Computed values

Formula; Case; Theory; Remark; Result
the reaction SiH3OCH3* → CH3O* + SiH3* on Si-terminated ZrSi2(021) (axes c < a < b); -; r2SCAN+rVV10//rev-vdW-DF2; not checked against measurements; energy of reaction with all species adsorbed separately -1.26 eV
near-surface N migration away from the bulk at stepped Mo(321); least tightly bound of 6 adsorbed N per cell (10.8 per nm²), returning to its most stable surface site from its most stable site up to 2.15 Å below, with the others kept on the surface; rev-vdW-DF2 + harmonic transition-state theory; "not checked against measurements; metastable, as a structure with another adatom moved lies lower; a whole plane shifted sideways, so it may depend on the slab's size"; "rate constant at 200 °C expressed as log₁₀(k/s⁻¹) -0.8; rate constant at 300 °C expressed as log₁₀(k/s⁻¹) 1.6; rate constant at 400 °C expressed as log₁₀(k/s⁻¹) 3.3"
a-In₂O₃; O atom (neighbours In at 2.15 Å (which has 6 O), In at 2.20 Å (5 O), In at 2.25 Å (6 O), In at 2.28 Å (6 O)), quenched sample no. 6, free of defects, convolved with a 1 eV broadening function, energies calibrated on the observed peak of ZnO; r2SCAN with a full core hole; "such values missed their lab check; a learned potential made the glass"; "O K-edge absorption onset at a cross section of 0.25 Mb 531.52 eV; normalized first moment of the O K-edge XAS spectrum over 528–548 eV 538.16 eV; energy of the 1st of 4 peaks in the oxygen K-edge X-ray absorption spectrum 533.0 eV; absorption peak position E_peak at the O K edge (peak 2 of 4) 536.6 eV; E_peak (O K-edge absorption, peak 3 of 4) 540.2 eV; E_peak (O K-edge XAS, peak 4 of 4) 543.8 eV"
2H-WSe2 (P63/mmc) with P on 2.08% of the Se sites (6.7×10²⁰ cm⁻³); bulk layered crystal, periodic array of neutral dopants, at the undoped r2SCAN+rVV10 lattice, no spin-orbit coupling; TASK on r2SCAN+rVV10 geometries; not checked against measurements; "folding-corrected band slope dE/dk at the Fermi surface relative to the undoped band's 0.95; unfolded spectral weight at the Fermi level 75 %; fraction of the band's weight on phosphorus at the Fermi surface 6.1 %; wavefunction weight of the undoped band on the replaced atom at k_F 0.5 %"
gas-phase protolysis MoH2Cp2 + CH3CH(CH3)OH → MoH(CH3CH(CH3)O)Cp2 + H2; -; PBE0-D3(BJ)//ωB97X-D3(BJ); the same calculation in ωB97M-V missed its lab check on activation energies; enthalpy of activation at 298 K (singlet pathway, from separated reactants) 220.1 kJ/mol
aqueous-phase oxidation of Ga(OH)₂(H₂O)-AsH₂ (a model cluster for GaAs) with H₂O₂ at the Ga-As bond; +1 explicit H2O, [etchant] = 1 M, multi-step oxidation mechanism; ωB97M-V/SMD//B3LYP-D4; "this method missed its lab check; probably too high, as this functional overestimates saddles with a long O-O bond; includes the metal's uptake of water; the metal may hold too few waters"; TS3 Gibbs energy relative to the separated reactants at 25 °C (As-O formation, Ga-As rupture, O-O rupture, H transfer) 115.9 kJ/mol
gas-phase reaction CoCp2 + C6H5OH → Co(OC6H5)Cp + CpH; "second reactant: a molecular model of a phenolic hydroxyl; surface modeled: an oxidised carbon mask, or a resist"; ωB97X-D3(BJ); -; "first reactant's reacting Co–C bond length 2.08 Å; BO_Mayer(Co–C) of the reacting bond in reactant 1 2.18; first reactant's Hirshfeld charge on cobalt 0.12 e; r(H-O) for the reacting bond of reactant 2 0.96 Å; Mayer bond order in reactant 2 of the H–O bond involved in the reaction 0.96"
alpha-cristobalite SiO₂ (101) surface carrying 4.9 × 10¹⁴ single silanols/cm²; "band of the Si-O stretch of OH bonded to Si (the lower in wavenumber of 2 such; one mode per cell) at the reacting site after the step O-H* + Mo(NtBu)2(NMe2)2 → O-Mo(NtBu)2(NMe2)* + HNMe2, cell covering 1.6 square nanometres"; DFT (PBEsol); "not checked against measurements; the product may have lower forms"; IR intensity per cell with the field normal to the surface 17 km/mol